{"compound": "rhombohedral LaPt4Al3", "space_group": "R-3m", "method": "SG4", "DOS within ~0.2 eV of E_F [states/eV per atom]": 0.291}
{"compound": "Nb4GePN2", "space_group": "P-6m2", "method": "WC", "DOS within ~0.2 eV of E_F [states/eV per atom]": 0.477}
{"compound": "HfZrSe2Te2", "space_group": "P2/m", "method": "BEEF-vdW", "DOS within ~0.2 eV of E_F [states/eV per atom]": 0.162}
{"compound": "hexagonal VIrCo", "space_group": "P63/mmc", "method": "PBEsol", "DOS within ~0.2 eV of E_F [states/eV per atom]": 0.711, "G_VRH [GPa]": 159.2, "Hill-averaged Young's modulus [GPa]": 406.6, "elastic stiffness coefficient c11 [GPa]": 539.2, "elastic stiffness coefficient c12 [GPa]": 220.0, "elastic stiffness coefficient c13 [GPa]": 158.8}